{"compound": "Pb₃Se₂Te", "space_group": "P-3m1", "system": "+0.75% biaxial strain in the (0001) plane", "method": "r²SCAN", "volume [Å³/atom]": 31}